Calculated properties

Q: What does r2SCAN+rVV10 give for triclinic Cl8H2RbRu (P-1)?
A: The energy above the hull (EAH) is 11 meV per atom, the E_coh per atom is 2.87 eV atom⁻¹ and the ρ is 2.84 g/cm³.

Task: estimate the r²SCAN result for MgGaBO4 (Cmcm).
Answer: effective electron mass in the c direction 0.30 m0, electron effective mass along [010] 0.49 m0 and effective mass of electrons along the crystallographic a axis 0.52 m0

Q: What does r²SCAN give for rhombohedral O6Rb2Se2Sr (R-3m)?
A: The m_e* in the ab plane is 1.5 m0 and the effective electron mass in the c direction is 8.7 m0.

Task: estimate the r²SCAN result for monoclinic Cu3Pt2Zn4 (C2/m).
Answer: compression modulus 163 GPa